Simulation summary

Q: What does r2SCAN give for Sr substituting for La in LaCrO3 (R-3c) (1 in 8)?
A: The lattice constant a is 5.514 Å, the lattice constant c is 13.29 Å, the mean distance from the doped site to its 9 nearest neighbours is 2.700 Å and the change in volume per atom is -0.705 %.

Q: What does PBEsol give for HgZn5S4Se2 (P1)?
A: The lattice constant a is 3.883 Å, the lattice constant b is 6.419 Å and the lattice constant c is 10.38 Å.

Task: estimate the r²SCAN+D3(BJ) result for Hf3TaS2Se6 (P2/m).
Answer: lattice constant a 8.797 Å, lattice constant b 3.643 Å, lattice constant c 8.847 Å, density 7.350 g/cm³, mean distance to the nearest neighbour 2.582 Å and β of the conventional cell 91.59 °

Q: What does PBEsol give for substitutional Sb on the Si site in ordered MgSn0.5Si0.5N2 (I-4) (under -1.5% of biaxial strain in the (001) plane, 1 in 4)?
A: The lattice constant a is 4.642 Å, the lattice constant c is 9.279 Å, the mean distance from the doped site to its 4 nearest neighbours is 2.020 Å and the change in volume per atom is 3.401 %.